DFT results

ordered HfSe1.75Te0.25 (P3m1) by rev-vdW-DF2 (remark: doubtful: the average over energy may be far from the value at the Fermi level itself, and can even change the other way) -> electronic density of states near the Fermi level (within about 0.4 eV) 0.187 states/eV per atom
Nb2RuIr9 (P4/mmm), neutral Nb vacancy, 48-atom cell by r2SCAN -> electronic density of states near the Fermi level (within about 0.4 eV) 0.684 states/eV per atom
yttrium scandium tin oxide Y2Sc4Sn3O2 (I4/mmm) by r2SCAN+D3(BJ) -> electronic density of states near the Fermi level (within about 0.4 eV) 0.504 states/eV per atom
HfPd3Ga2 intermetallic (P-3m1), Cu incorporated on the Pd sublattice (CuPd) (next to 7 Ga, 1 Hf and 6 Pd), 1/18 substitution by r2SCAN+SOC -> electronic density of states near the Fermi level (within about 0.4 eV) 0.422 states/eV per atom
ScHfZr2 intermetallic (Pnma), Ta incorporated on the Zr sublattice (TaZr) (site 2 of 2), 1/16 substitution by r2SCAN -> electronic density of states near the Fermi level (within about 0.4 eV) 0.908 states/eV per atom
cubic perovskite NbBaO3, Mn incorporated on the Nb sublattice (MnNb), Mn doping level: 25% by PBEsol -> electronic density of states near the Fermi level (within about 0.4 eV) 0.282 states/eV per atom, spin polarization near the Fermi level 4.42 %, cell spin magnetic moment 3.528 μB, largest local spin magnetic moment μ_spin 3.870 μB
MgHfPd2 intermetallic (Fm-3m), Zr incorporated on the Hf sublattice (ZrHf), 1/8 substitution by HSE06 -> electronic density of states near the Fermi level (within about 0.4 eV) 0.500 states/eV per atom
kagome FeGe, Re incorporated on the Ge sublattice (ReGe) (site 2 of 2), 1/18 substitution by HISS -> electronic density of states near the Fermi level (within about 0.4 eV) 0.303 states/eV per atom, spin polarization near the Fermi level 3.40 %, cell spin magnetic moment 46.4 μB, largest local spin magnetic moment μ_spin 2.774 μB
Nb3Ru intermetallic (P4/mmm) by r2SCAN -> electronic density of states near the Fermi level (within about 0.4 eV) 0.578 states/eV per atom
Mo6Ti2CN3 (C2) by r2SCAN+SOC -> electronic density of states near the Fermi level (within about 0.4 eV) 0.446 states/eV per atom
HfNiP (Pnma) by HSE06 -> electronic density of states near the Fermi level (within about 0.4 eV) 0.342 states/eV per atom
Ni2InSn intermetallic (Pmm2), neutral Ni on the Sn site (NiSn) (site 2 of 3), supercell of 24 atoms by HSE06 -> electronic density of states near the Fermi level (within about 0.4 eV) 0.245 states/eV per atom, spin polarization near the Fermi level 7.44 %, cell spin magnetic moment 4.333 μB, largest local spin magnetic moment μ_spin 1.493 μB
In3Ga5C6 (Pm) by OFR2 -> electronic density of states near the Fermi level (within about 0.4 eV) 0.084 states/eV per atom
La3SnO3 (C2/m) by PBEsol (remark: doubtful: the average over energy may be far from the value at the Fermi level itself, and can even change the other way) -> electronic density of states near the Fermi level (within about 0.4 eV) 0.232 states/eV per atom
VRuRhZn intermetallic (F-43m), Mo incorporated on the vanadium sublattice (Mo_V), 1/8 substitution by HSEsol -> electronic density of states near the Fermi level (within about 0.4 eV) 0.583 states/eV per atom
vanadium ruthenium cobalt silicide VRuCoSi3 (R3m) by LDA -> electronic density of states near the Fermi level (within about 0.4 eV) 0.619 states/eV per atom